* ScNi2RuB [P4/mmm]: r²SCAN theoretical band gap 0.0 eV
* C16H16I2O14Zn2 [C2, monoclinic]: HSE theoretical band gap 4.2 eV
* VNa2CsO4 [I-42m, tetragonal]: HSE theoretical band gap 5.2 eV
* TiCe2Na3Se6 [C2/m, monoclinic]: HSE theoretical band gap 2.0 eV
* K3Zn2Cl2F5 [I4/mmm]: HSE theoretical band gap 6.0 eV
* Cu4PbP10 [R3m]: HSE theoretical band gap 1.1 eV
* ScSrNaF6 [P-31c, trigonal]: HSE theoretical band gap 9.4 eV
* CdRbCsH4 [Cmcm, orthorhombic]: HSE theoretical band gap 4.2 eV
* VTi2Se4 [Cm, monoclinic]: HSE theoretical band gap 0.9 eV
* Sn2TeS6 [P-31m, trigonal]: HSE theoretical band gap 1.4 eV
* Cs3TlSe2O6 [P-3m1, trigonal]: HSE theoretical band gap 4.0 eV
* Np2LiRbSe4 [Cmcm, orthorhombic]: HSE theoretical band gap 0.9 eV